When a free-standing (10-11) nanofilm (thickness 0.67 nm) of Ti (P63/mmc, hexagonal) (6 atomic layers thick, both Ti surface layers 0.37 Å above the subsurface layer as cut, current in the [11-2-3] direction at 300 K) is calculated with PBEsol on rescaled r2SCAN geometries (remark: not checked against measurements; functionals differ widely on its moments), the ballistic conductance per unit width at E − EF = -0.2 eV is 3.71 G₀/nm, the ballistic conductance per unit width at E − EF = -0.1 eV is 2.88 G₀/nm, the ballistic conductance per unit width at E − EF = +0.1 eV is 3.50 G₀/nm and the ballistic conductance per unit width at E − EF = +0.2 eV is 3.52 G₀/nm.
When an O atom (bonded to 2 In and 2 Zn at 1.97 to 2.23 Å) in amorphous indium-zinc oxide (2:1 In:Zn) (sample 7, generated by quenching, no defect introduced) is calculated with r2SCAN with semicore states (remark: such values missed their lab check; a learned potential made the glass), the oxygen-17 quadrupolar coupling C_Q is 2.36 MHz.
We ran B2GP-PLYP-D3(BJ)//ωB97X-D3(BJ) on the gas-phase dissociative ionization e⁻ + PdMe2(PMe3) → PdMe(PMe3)⁺ + CH3 + 2 e⁻ (remark: not checked against measurements) and found that its thermochemical threshold Eth(0 K) is 7.75 eV.
We ran DLPNO-CCSD(T)/CBS//B3LYP-D4 plus ωB97M-V/SMD solvation on aqueous Si–H oxidation of SiF3-H with ClO⁻ as the oxidizing agent (stepwise oxidative pathway, 1 M etchant, 3 added explicit waters) (remark: this method missed its lab check; the change with temperature is unreliable; only the oxidant's O transfer was searched, and its Cl transfer may be much faster) and found that its decadic logarithm of the Eyring–Polanyi rate per bond in s⁻¹ at 80 °C with etchant at 1 mol dm⁻³ is 3.2.
We ran harmonic transition-state theory on RPBE//rev-vdW-DF2 on the reaction NH3* → NH2* + H* on Rh(211) precovered with 1.7 acac per nm² (1.78 nm² cell, acac: acetylacetonate) (remark: any barrier to entering the layer is left out) and found that its log10 γ (reaction probability per gas-phase collision with the surface, no blocking by the layer, 300 °C) is -5.8.
When the product-side complex on the gas-phase silylation pathway from SnCl2 + SiHCl3 to Sn(SiCl3)Cl + HCl (2S+1 = 1) is calculated with ωB97X-D3(BJ), the separation of the hydrogen and chlorine atoms between which the reaction forms a bond is 1.30 Å and the Mayer bond order (MBO) of the H–Cl bond created during the reaction is 0.90.
When Ag on Hf's site in HfZrO4 (Pc) (polar orthorhombic phase, Hf and Zr in alternate (001) planes, charge 0, spin 1/2, about C1 symmetry, nucleus: Zr with 7 O at 2.09 to 2.26 Å, 2.09 Å from the atom with the most spin) is calculated with HSE (remark: not checked against measurements), the ⁹¹Zr quadrupole coupling constant CQ is -34.1 MHz and the EFG asymmetry parameter η is 0.73.
We ran HSE06 on r2SCAN+rVV10 geometries on cubic rocksalt (B1) AlN with magnesium and germanium substituting 4.17% and 4.17% of the cations, respectively (0 GPa, Al44Mg2Ge2N48 quasirandom supercell, single configuration) (remark: the same calculation in r2SCAN+rVV10 missed its lab check) and found that its energy difference from the wurtzite phase, E − E_wurtzite is 316.5 meV per formula unit.